compound	space group	case	functional	remark	DOS within ~0.4 eV of EF [states/eV per atom]
NbV2	No. 194	Mo_V defect (6-fold site), doped with 4.17% molybdenum	hybrid DFT (HSE06)	-	0.624
TaMoCo5Al	No. 38	-	BEEF-vdW	doubtful: the cells may be in different spin or electronic states, so their differences needn't come from the stated change	0.875
NbGeC2	P3m1	-	rev-vdW-DF2	-	0.342
CuAl7	No. 8	-	hybrid DFT (HSE06)	-	0.300
Ca4MgAu	No. 216	Ag_Mg defect, site fraction 1/4	hybrid DFT (HSE06)	-	0.697
Hf4RuRh3	No. 139	Nb_Hf defect, site fraction 1/16	DFT (PBEsol)	-	0.822
AuSe6Br2	No. 2	-	r²SCAN+D3(BJ)	doubtful: the average over energy may be far from the value at the Fermi level itself, and can even change the other way	0.290
BaAuAl6	No. 123	neutral Ba_Al defect (5-fold site), simulation box of 32 atoms	hybrid DFT (HSE06)	-	0.278
Y4GeBiSe2	No. 10	neutral C_i defect, simulation box of 32 atoms	DFT (PBEsol)	-	0.305
Ba2Mg3AlGe4	No. 115	-	MN15-L	-	0.182
PtPdAgAl	P4mm	-	MS-PBEl	-	0.262
Ba2ZnGa3Al4	No. 115	neutral Al_Ga defect (4-fold site), simulation box of 30 atoms	DFT (r2SCAN)	-	0.269